At the ωB97X-D3(BJ) level, the transition state for the gas-phase protolysis reaction InH(CH3)2 + H2 → InH2(CH3) + CH4 (singlet reaction channel) shows a distance between the In and C atoms of the bond being broken of 2.40 Å, a Mayer bond order of the breaking In–C bond of 0.56, a hydrogen–hydrogen separation in the breaking bond of 1.06 Å, a Mayer BO (H-H, breaking) of 0.44, a length of the forming In–H bond of 1.98 Å and an In–H Mayer bond order (forming bond) of 0.42.
At the ωB97X-D3(BJ) level, the complex of In(CH3)2F with SiF3CH3 formed when In(CH3)3 and SiF4 exchange ligands in the gas phase (spin-zero state) shows an In–C separation for the bond that undergoes scission in the reaction of 4.34 Å, a MBO(In–C) for the bond broken during the reaction of 0.00, a Si–F separation for the bond that undergoes scission in the reaction of 1.92 Å, a MBO(Si–F) for the bond broken during the reaction of 0.54, an indium–fluorine distance for the bond that the reaction forms of 2.13 Å and a Mayer bond index of the In-F bond that the reaction creates of 0.36.
At the ωB97X-D3(BJ) level, the gas-phase ligand exchange In(CH3)F2 + Al(CH3)3 → In(CH3)2F + Al(CH3)2F shows a d(In–C) of the new bond in the first product of 2.12 Å, a Mayer bond order (MBO) of the newly formed In–C bond in the first product of 1.06, a q_In (Hirshfeld, product 1) of 0.68 e, a d(Al–F) of the new bond in the second product of 1.67 Å, a Mayer bond index for the Al-F bond formed in the second product of 1.06 and a partial atomic charge of aluminum in the second product (Hirshfeld method) of 0.65 e.